Computed values

Calculations on ordered In₀.₅Ga₀.₅PS₄ (space group #16) with hybrid DFT (HSE06) yield a calculated direct band gap of 3.64 eV and a calculated band gap in the presence of spin-orbit coupling of 3.64 eV.

Calculations on RbAcNb2O7 (space group P4/mmm) with hybrid DFT (HSE06) yield a calculated direct band gap of 3.33 eV, a calculated band gap in the presence of spin-orbit coupling of 2.99 eV and a calculated minimum vertical band gap in the presence of SOC of 3.17 eV.

With hybrid DFT (HSE06), we obtain for the lithium copper uranium sulfide LiCuUS₃ (space group #63) a calculated direct band gap of 2.34 eV.

With hybrid DFT (HSE06), we obtain for CuF₁₆Sb₂Xe₂ (space group #14) a calculated direct band gap of 4.19 eV and a calculated band gap in the presence of spin-orbit coupling of 4.19 eV.

With hybrid DFT (HSE06), we obtain for the gadolinium yttrium oxide Gd₃YO₆ (space group #36) a calculated direct band gap of 5.49 eV.

With hybrid DFT (HSE06), we obtain for the calcium silver aluminum fluoride CaAgAlF₆ (space group #163) a calculated direct band gap of 5.14 eV and a calculated band gap in the presence of spin-orbit coupling of 5.04 eV.

Calculations on the rubidium uranium sulfide Rb₄US₅ (space group #79) with r²SCAN+rVV10 yield a calculated direct band gap of 1.15 eV and a calculated band gap in the presence of spin-orbit coupling of 0.93 eV.

With hybrid DFT (HSE06), we obtain for the potassium mercury neptunium oxide K₂HgNp₃O₁₂ (space group #12) a calculated direct band gap of 2.70 eV.

With hybrid DFT (HSE06), we obtain for Ca2Cu2ZrS5 (space group C2/m) a calculated direct band gap of 1.05 eV and a calculated band gap in the presence of spin-orbit coupling of 0.85 eV.

Calculations on BCaLiO₃ (space group #61) with hybrid DFT (HSE06) yield a calculated direct band gap of 7.04 eV and a calculated band gap in the presence of spin-orbit coupling of 7.04 eV.

With hybrid DFT (HSE06), we obtain for the sodium manganese hafnium selenide Na₂MnHf₂Se₆ (space group #12) a calculated direct band gap of 1.91 eV and a calculated band gap in the presence of spin-orbit coupling of 1.90 eV.

With GW (G0W0 from r²SCAN), we obtain for ordered Mg₀.₅Cd₀.₅GeAs₂ (space group #82) a calculated direct band gap of 1.20 eV, a quasiparticle renormalization factor Z at the VBM of 0.76, a QP renormalization factor Z_CBM of 0.77, a calculated band gap in the presence of spin-orbit coupling of 1.14 eV and a calculated minimum vertical band gap in the presence of SOC of 1.14 eV.

Calculations on CuGePS (space group #160) with hybrid DFT (HSE06) yield a calculated direct band gap of 0.70 eV, a calculated band gap in the presence of spin-orbit coupling of 0.63 eV and a calculated minimum vertical band gap in the presence of SOC of 0.69 eV.

With hybrid DFT (HSE06), we obtain for AmFrO₈Se₂ (space group #2) a calculated direct band gap of 3.42 eV.

With hybrid DFT (HSE06), we obtain for the barium osmium oxide Ba₃OsO₇ (space group #127) a calculated direct band gap of 1.20 eV, a calculated band gap in the presence of spin-orbit coupling of 1.02 eV and a calculated minimum vertical band gap in the presence of SOC of 1.05 eV.

With hybrid DFT (HSE06), we obtain for the potassium neodymium thulium sulfide K₂NdTmS₄ (space group #10) (remark: 4f levels left out) a calculated direct band gap of 3.13 eV.

With hybrid DFT (HSE06), we obtain for B₂HfO₆Ra (space group #167) a calculated direct band gap of 6.06 eV, a calculated band gap in the presence of spin-orbit coupling of 6.06 eV and a calculated minimum vertical band gap in the presence of SOC of 6.06 eV.

With hybrid DFT (HSE06), we obtain for the rubidium vanadium telluride Rb₄VTe₄ (space group #137) a calculated direct band gap of 1.55 eV and a calculated band gap in the presence of spin-orbit coupling of 1.53 eV.

With hybrid DFT (HSE06), we obtain for Y2SiCl2 (space group P-3m1) a calculated direct band gap of 0.82 eV and a calculated band gap in the presence of spin-orbit coupling of 0.27 eV.

With hybrid DFT (HSE06), we obtain for the cesium potassium palladium oxide CsK₂PdO₂ (space group #58) a calculated direct band gap of 1.90 eV.

With DFT (r2SCAN), we obtain for the silver indium neptunium sulfide AgInNpS₄ (space group #74) a calculated direct band gap of 1.01 eV and a calculated band gap in the presence of spin-orbit coupling of 1.00 eV.

With hybrid DFT (HSE06), we obtain for LiZn(CO₃)(OH) (space group #31) a calculated direct band gap of 5.93 eV and a calculated band gap in the presence of spin-orbit coupling of 5.93 eV.

Calculations on RbAuCl2 (space group R-3m) with hybrid DFT (HSE06) yield a calculated direct band gap of 5.36 eV, a calculated band gap in the presence of spin-orbit coupling of 4.73 eV and a calculated minimum vertical band gap in the presence of SOC of 5.06 eV.

Calculations on K2CeCu2S4 (space group C2/m) with hybrid DFT (HSE06) yield a calculated direct band gap of 1.50 eV, a calculated band gap in the presence of spin-orbit coupling of 1.16 eV and a calculated minimum vertical band gap in the presence of SOC of 1.41 eV.

With hybrid DFT (HSE06), we obtain for K₂Mn₂C₁₂O₁₂·2H₂O (space group #14) a calculated direct band gap of 3.29 eV.

Calculations on As₂Ba₂Te₅ (space group #4) with hybrid DFT (HSE06) yield a calculated direct band gap of 0.71 eV, a calculated band gap in the presence of spin-orbit coupling of 0.65 eV and a calculated minimum vertical band gap in the presence of SOC of 0.65 eV.

Calculations on the aluminum titanium oxide AlTi₂O₄ (space group #82) with hybrid DFT (HSE06) yield a calculated direct band gap of 1.14 eV.

With hybrid DFT (HSE06), we obtain for O₇P₂VZn (space group #2) a calculated direct band gap of 2.66 eV.

Calculations on LiH2PO4 (space group Pna21) with hybrid DFT (HSE06) yield a calculated direct band gap of 7.55 eV and a calculated band gap in the presence of spin-orbit coupling of 7.55 eV.

Calculations on CeMo₂O₉Sb (space group #15) with r²SCAN+U yield a calculated direct band gap of 1.22 eV and a calculated band gap in the presence of spin-orbit coupling of 1.17 eV.

Calculations on the barium aluminum uranium oxide BaAlUO₅ (space group #15) with hybrid DFT (HSE06) yield a calculated direct band gap of 3.97 eV.

With GW (G0W0 from r²SCAN), we obtain for CaZrO3 (space group Cmcm) a calculated direct band gap of 5.88 eV, a quasiparticle renormalization factor Z at the VBM of 0.77, a QP renormalization factor Z_CBM of 0.82, a calculated band gap in the presence of spin-orbit coupling of 5.86 eV and a calculated minimum vertical band gap in the presence of SOC of 5.86 eV.